First-principles data

r2SCAN on HSE06 geometries gives a complex of B-site Be and a missing N atom in cubic boron nitride (charge +1, spin 1/2, about C3v symmetry, nucleus: B with 4 N at 1.55 to 1.60 Å, 2.4 Å from the atom with the most spin, mean of 6 alike) a ¹¹B nuclear quadrupole coupling eQV_zz/h of 0.63 MHz and a net unpaired spin inside the atomic Voronoi polyhedron of 0.007 electrons.